Arsenic at the indium position (As_{In}) in CuAu-type InCuS2 (1 in 8) was studied in HSE06, where its substitution energy equals 2.66 eV.

Li substituting for Mg in CsRbMg2Bi2 (P4mm) (1 in 8) was studied in r2SCAN, where its substitution energy equals 0.42 eV.

Within PBEsol, zinc at the copper position (Zn_{Cu}) in In4CuAg (Fmmm, #69) (1 in 4) is found to have a substitution energy of 0.16 eV.

Within r2SCAN, neutral iridium on the gallium site (Ir_{Ga}) in GaIrZr4 (P4/mcc, #124) (24-atom cell) is found to have a near-Fermi-level density of states (DOS, window half-width ≈ 0.4 eV) of 1.149 states/eV per atom.

Within PBEsol, Au substituting for Cu (6-fold site) in Ni3Cu3S8 (R-3m) (1 in 6) is found to have a near-Fermi-level density of states (DOS, window half-width ≈ 0.4 eV) of 0.626 states/eV per atom.

Within r2SCAN, a neutral missing carbon atom (v_{C}) (next to 4 Nb and 2 Ta) in ordered Ta0.5Nb1.5C (Pmn2_1, #31) (24-atom cell, from the pure elements) is found to have a defect formation enthalpy ΔHf of 3.36 eV.

Copper at the silver position (Cu_{Ag}) in Al7AgCa2 (P-4m2, #115) (1 in 4) was studied in r2SCAN, where its near-Fermi-level density of states (DOS, window half-width ≈ 0.4 eV) equals 0.235 states/eV per atom.

A neutral Ba vacancy (site 2 of 2) in Ba3Ti2MnO9 (P-3m1) (30-atom cell) was studied in PBEsol, where its total spin moment per cell equals 4 μ_B and its maximum atom-resolved spin moment equals 1.819 μ_B.